PBE run on Li2ClF (space group P4/mmm) finished: energy of mixing from LiF and LiCl in the Fm-3m structure = 165.2 meV/atom